{"compound": "Ti2NbIn", "space_group": "P4/mmm", "system": "(110) surface, 4.7 Å film", "method": "r²SCAN", "computed electronic band gap [eV]": 0.00}
{"compound": "Cr1 Mn1 Nb2", "space_group": "P4/mmm", "system": "neutral niobium vacancy, 32-atom cell, from the pure elements", "method": "LDA", "remark": "doubtful: it includes the strain energy of another functional's geometry", "defect formation enthalpy ΔH_f [eV]": 4.90}
{"compound": "Co1 Rh1", "system": "thin (110)-oriented layer, about 9 Å thick ({100} on the underlying cubic axes), with Nb for the outermost Co", "method": "HSE06", "computed electronic band gap [eV]": 0.00}
{"compound": "Lu2 O7 Ti1 Zr1", "space_group": "Imma", "method": "MACE-MPA-0 (machine-learned potential)", "average volume per atom [Å³ per atom]": 12.3}
{"compound": "LiYI4", "space_group": "P2/m", "method": "DD-PBE0", "computed electronic band gap [eV]": 3.83}
{"compound": "Ag1 In2 Ni2", "space_group": "P-3m1", "system": "(10-10) facet, 11.2 Å film", "method": "r²SCAN", "average DOS within approximately ±0.2 eV of the Fermi level [states/eV per atom]": 0.560}
{"compound": "SrCaAu2Sn2", "space_group": "P-3m1", "system": "(11-20) surface, 7.2 Å film", "method": "HSE12s", "computed electronic band gap [eV]": 0.00}
{"compound": "Hf1 Mo8 Ti1 V2", "space_group": "Pmm2", "method": "r²SCAN", "average DOS within approximately ±0.4 eV of the Fermi level [states/eV per atom]": 0.891, "ΔH_mix relative to TiV₃Mo₈ (P-4m2) and Hf₃TiMo₈ (P-4m2) [meV atom⁻¹]": 11.22}
{"compound": "Mg3 Sr4", "space_group": "Cmmm", "system": "copper dopant on a magnesium site, 1 in 12", "method": "r2SCAN+rVV10", "average DOS within approximately ±0.4 eV of the Fermi level [states/eV per atom]": 0.977}
{"compound": "Mg1 Pt2 Ti2", "space_group": "P4/mbm", "method": "PET-OMAD-S (machine-learned potential)", "ΔE_f [eV atom⁻¹]": -0.76}
{"compound": "F6 Mg1 Mn1 Rb2", "space_group": "P4/mmm", "method": "r²SCAN", "remark": "not the ground state", "C44 [GPa]": 40.25, "largest atomic spin magnetic moment [μ_B]": 4.618, "ν (Hill average)": 0.267, "aggregate compressional wave velocity V_P [km/s]": 5.531, "polycrystalline transverse sound velocity [km/s]": 3.121, "θ_D from elastic constants [K]": 426.8}
{"compound": "Mg1 Pb3 S4", "space_group": "R-3m", "method": "PBEsol", "remark": "doubtful: the gap is so narrow that the bands may be inverted", "electron band mass [m_e]": 0.26}
{"compound": "hafnium germanate", "space_group": "P-42₁m", "system": "(100) facet, 9.2 Å film", "method": "rSCAN", "conduction band minimum below the vacuum level [eV]": 4.03}
{"compound": "Al5As3Sb2", "space_group": "Imm2", "system": "(100) surface, 8.3 Å film", "method": "PBEsol", "surface formation energy [J m⁻²]": 0.69}
{"compound": "Cu3 Sn1", "space_group": "P6₃/mmc", "system": "yttrium dopant on a tin site, 1 in 6", "method": "r²SCAN", "unit-cell parameter a [Å]": 5.625, "lattice parameter c [Å]": 4.220, "average of the 12 shortest interatomic distances from the doping site [Å]": 2.896, "lattice volume change on a per-atom basis [%]": 2.974}
{"compound": "AcLaTl2Te2Se2", "space_group": "P2/m", "method": "PBEsol", "bulk modulus B [GPa]": 33}
{"compound": "Ba1 C1 F2 Mn1 O3", "space_group": "P6₃/m", "system": "nitrogen dopant on an oxygen site, 1 in 18", "method": "r²SCAN", "substitutional energy [eV]": 3.27}
{"compound": "Al1 K1 S2", "space_group": "C2/c", "method": "PET-OMat-S (machine-learned potential)", "ΔE_f [eV atom⁻¹]": -1.31}
{"compound": "Cl4 Lu3 O4 Yb1", "space_group": "Pm", "method": "r2SCAN+D3(BJ)", "electron band mass [m_e]": 1.32}
{"compound": "Ca3 Cu2 Sb2 Sr1", "space_group": "P-4m2", "method": "PBEsol", "remark": "doubtful: the gap is so narrow that the bands may be crossed or inverted", "computed electronic band gap [eV]": 0.06}
{"compound": "Bi1 La3 S2", "space_group": "P-3m1", "system": "(11-20) facet, 4.3 Å film", "method": "vdW-DF-C09", "work function φ [eV]": 2.56}
{"compound": "double perovskite Ba₂MgMoO₆", "system": "chlorine dopant on an oxygen site, 1 in 24", "method": "mBJ", "remark": "doubtful", "total magnetization of the cell [μ_B]": 1, "largest atomic spin magnetic moment [μ_B]": 0.330}
{"compound": "O5 Ta1 V1", "space_group": "Pnma", "system": "bismuth dopant on a vanadium site, 1 in 4", "method": "HSE06", "computed largest energy gap near the Fermi level [eV]": 3.214, "computed energy gap between occupied and unoccupied states [eV]": 3.214}
{"compound": "B4 Co5 La2", "space_group": "Fmmm", "system": "iron dopant on a cobalt site (site 2 of 3), 1 in 15", "method": "HSE06", "substitutional energy [eV]": 0.49}
{"compound": "Ni3Ti-type TiPt₃", "system": "lithium dopant on a platinum site (site 2 of 2), 1 in 24", "method": "PBEsol", "substitutional energy [eV]": 0.29}
{"compound": "Rb2HfF6", "space_group": "P-3m1", "system": "(11-20) surface, 6.1 Å film", "method": "N12-SX", "computed electronic band gap [eV]": 7.98}
{"compound": "As6 La1 Y5", "space_group": "C2/m", "system": "(010) facet, 6.2 Å film", "method": "SevenNet-0 (machine-learned potential)", "surface formation energy [J m⁻²]": 1.30}
{"compound": "Al1 Nb1 O7 Sc2", "space_group": "Cm", "system": "(010) facet, 4.4 Å film", "method": "PBEsol", "conduction band minimum below the vacuum level [eV]": 2.24}
{"compound": "TaCo3", "space_group": "P63/mmc", "system": "(0001) surface, 8.2 Å film", "method": "PBEsol", "average DOS within approximately ±0.2 eV of the Fermi level [states/eV per atom]": 0.893, "spin polarisation in the vicinity of the Fermi level [%]": -71.16, "largest atomic spin magnetic moment [μ_B]": 1.070}
{"compound": "In2 Ni6 Sb1 Sn3", "space_group": "Pmm2", "method": "PET-OMat-S (machine-learned potential)", "bulk modulus B [GPa]": 115}
{"compound": "FrPbF3", "space_group": "R3c", "system": "neutral F vacancy, 30-atom cell", "method": "r²SCAN", "total magnetization of the cell [μ_B]": 1.001, "largest atomic spin magnetic moment [μ_B]": 0.242}
{"compound": "Mg4 Rh5 Sc1", "space_group": "P4/mmm", "system": "(110) facet, 4.4 Å film", "method": "r2SCAN+SOC", "remark": "doubtful: it includes the strain energy of another functional's geometry", "surface formation energy [J m⁻²]": 1.66}